DFT results

r2SCAN meta-GGA predicts that AlCu2Ta (Fm-3m, no. 225) has a crystallographic density Dx of 10.03 g/cm3, a decomposition energy (negative if stable) of 215 meV atom⁻¹, an E_coh per atom of 4.87 eV per atom and an electronic DOS g(EF) of 0.41 per eV per atom. r2SCAN meta-GGA gives WMo3N6 (P6322) a V/N of 10.7 A^3/atom. r²SCAN+rVV10 gives Ge2S3 (Cmcm, no. 63) a calculated bandgap energy of 2.20 eV. r²SCAN+rVV10, harmonic gives Ca5P3 (P6_3/mcm, no. 193) a r2SCAN-calculated lowest optical vibrational frequency at Γ (minus sign for imaginary modes) of -31 cm⁻¹, a max. phonon frequency at q = 0 (r2SCAN, without NAC) of 303 cm⁻¹, a minimum r2SCAN phonon frequency at cell-doubling zone-boundary points (negative if imaginary) of -20 cm⁻¹, a frequency of the most unstable phonon mode from r2SCAN (negative, or 0 if all modes are stable) of -31 cm⁻¹ and an upper limit of the r2SCAN phonon spectrum of 333 cm⁻¹. r2SCAN meta-GGA gives BLi5O4 (Pbca, no. 61) a calculated bandgap energy of 6.44 eV. r²SCAN+rVV10 predicts that FePdSb4 (P2/m, no. 10) has a largest site-resolved magnetic moment of 1.27 μ_B, a magnetization of 0.00 T, a modulus of the electron spin polarization P(EF) of 0.00 % and an energetic preference for ferromagnetism over the lowest-lying alternative ordering of -15 meV per magnetic atom. HSE06 with spin-orbit coupling predicts that orthorhombic Bi2Se3 (Pnma, no. 62) has a bandgap calculated using HSE06 with SOC of 1.00 eV, a HSE06 spin-splitting energy ΔE at the VBM of 0.000 meV, a coefficient of the k-linear term in the valence-band-edge spin splitting calculated with HSE06 of 0.00 eV Å, a HSE06 Rashba fraction of the VBM spin texture of 0.00 %, a CBM spin splitting (HSE06) of 0.000 meV and a linear-in-k spin-splitting parameter of the conduction band edge from HSE06 of 0.00 eV Å. Experiment gives Bi2Se3 (tetradymite type, R-3m) a band gap of 0.28 eV. r2SCAN meta-GGA predicts that YFeSi (P4/nmm) has a largest site-resolved magnetic moment of 2.76 μ_B, a magnetization of 0.63 T, a modulus of the electron spin polarization P(EF) of 20 % and an energetic preference for ferromagnetism over the lowest-lying alternative ordering of 7 meV per magnetic atom. r²SCAN+rVV10 gives CuMoTe2S6 (Pm) a V/N of 24.4 A^3/atom. r2SCAN meta-GGA predicts that Ni3Ga2Ge (P-6m2) has a net magnetic moment μ of 0.00 μ_B/atom. r2SCAN meta-GGA predicts that Ba2Bi2OSe4 (P2_12_12_1, no. 19) has a net magnetic moment μ of 0.00 μ_B/atom. constrained RPA (on r²SCAN's bands without spin) gives 2H-NbSe2 (P63/mmc) a JH (cRPA, frontier d bands) of 0.20 eV, a ratio (cost of electron transfer between two ions)/(orbital broadening by hopping) of 0.22, a U/W (cRPA, frontier d bands) of 0.21 and a constrained-RPA on-site interaction U for the frontier d manifold of 1.2 eV.